Q: What does HSE06 on r²SCAN geometries give for an O atom (bonded to 1 In, 1 Ga and 1 Zn; 3.49 Å from the defect) at interstitial H (charge +1; as a hydroxyl; nearest metals Ga at 2.6 Å, In at 2.8 Å, Ga at 2.9 Å, Zn at 3.0 Å and Zn at 3.4 Å) in amorphous InGaZnO4 with a low mass density of 4.75 g cm⁻³ (remark: such values missed their lab check; a learned potential made the glass)?
A: The quadrupole coupling C_Q of ¹⁷O is 4.97 MHz.